First-principles data

crystal; system; functional; remark; Hirshfeld charge on the Al atom [e]; Hirshfeld charge on the methyl ligand [e]; Hirshfeld charge on the phosphine ligand [e]; Hirshfeld spin population on the Al atom; Hirshfeld spin population on the methyl ligand; Hirshfeld spin population on the phosphine ligand
gaseous AlMe(PH3)⁻; doublet, anion of: methyl(phosphine)aluminium; ωB97X-D3(BJ); "more diffuse functions might bind the anion more; the ion is at best metastable"; -0.46; -0.40; -0.14; 0.58; 0.06; 0.36